Crystal; Symmetry; Case; Functional; Remark; Result
4H-silicon carbide; -; point defect As(C), 4H phase, 1×10²⁰ cm⁻³ defects on C h sites, charge state +1, without free-carrier scattering, orientationally averaged; HSE06 (partly with r2SCAN force constants) + T-matrix and Boltzmann transport; "the same calculation in r2SCAN missed its lab check on dopants that give free carriers; the defect's scattering is probably a little low"; "κL (300 K, boundary MFP 20 nm) 25.3 W/m-K; κL (300 K, boundary MFP 100 nm) 53.4 W/m-K; κL (300 K, boundary MFP 1000 nm) 92.8 W/m-K"
BN (boron nitride); F4̄3m; point defect P(B), +2 charge state, excluding phonon scattering by free carriers; PBEsol (partly with r2SCAN force constants) + T-matrix and Boltzmann transport; "the same calculation in r2SCAN missed its lab check on dopants that give free carriers; the defect's scattering is probably a little low"; "κ_lat(300 K) at a defect concentration of 1×10¹⁷ cm⁻³ 868 W/m-K; phononic thermal conductivity at 300 K with 1 × 10¹⁸ defects per cubic centimeter 858 W/m-K; lattice thermal conductivity at 300 K for a defect concentration of 1 × 10¹⁹ cm⁻³ 784 W/m-K; lattice thermal conductivity at 300 K for a defect concentration of 1 × 10²⁰ cm⁻³ 518 W/m-K; kL (300 K, defect conc. 1e21 cm⁻³) 230 W/m-K"